SrTa2O6 (Pnma), Hf_Sr, 1 of 4 replaced; B3PW91 (remark: doubtful); total magnetization of the cell 0.500 μ_B; highest spin moment of any atom 0.224 μ_B
AgNCO (P2_1/m), Re_Ag, 1 of 8 replaced; rVV10; total magnetization of the cell 4 μ_B